Within DFT-r2SCAN, Ni2PtIn2Ga4 in P-3m1 is found to have a net spin moment of 0.0 Bohr magnetons per atom.

Pb15Zr16PoO48 in P1 was studied in DFT-r2SCAN, where its net spin moment equals 0.0 Bohr magnetons per atom.

Within r2SCAN+U, VBO4 in P3121 is found to have a net spin moment of 0.0 Bohr magnetons per atom.

Within r2SCAN+rVV10, Pb4BiMn5Te10 in C2/m is found to have a net spin moment of 0.0 Bohr magnetons per atom.

Cr3Si5B in Cmcm was studied in DFT-PBEsol, where its net spin moment equals 0.0 Bohr magnetons per atom.

Within r2SCAN+rVV10, La4Bi2O in I4/mmm is found to have a net spin moment of 0.4 Bohr magnetons per atom.

Within DFT-r2SCAN, LiSr2Nb5O10 in Cmc21 is found to have a net spin moment of 0.0 Bohr magnetons per atom.

Mn2GaB2 in R-3m was studied in BEEF-vdW, where its net spin moment equals 0.0 Bohr magnetons per atom.

Within r2SCANh, CdTe2 in Pa-3 is found to have a net spin moment of 0.0 Bohr magnetons per atom.

When Mn0.5Cr0.5O2 (alloy, orthorhombically distorted rutile, CaCl2 type, Pnnm) is measured, the saturation moment per atom is 0.107 μB. MnCrO4 in Cmcm was studied in r2SCAN+U, where its net spin moment equals 0.8 Bohr magnetons per atom.

Within r2SCAN+rVV10, K8PdI6 in Fm-3m is found to have a net spin moment of 0.0 Bohr magnetons per atom.

K3Sc4Te8 in P63/mmc was studied in r2SCAN+rVV10, where its net spin moment equals 0.0 Bohr magnetons per atom.